Calculated properties

α-quartz SiO$_2$ [P3$_2$21], carbon-for-oxygen substitution neighboring a carbon-for-oxygen substitution (C$_\text{O}$–C$_\text{O}$), charge -1, spin 1/2, about C1 symmetry, nucleus: O with 2 Si at 1.59 to 1.63 Å, 3.66 Å from the atom with the most spin
functional: hybrid DFT (HSE06)
PAW-sphere p spin population of the atom: 0.007 electrons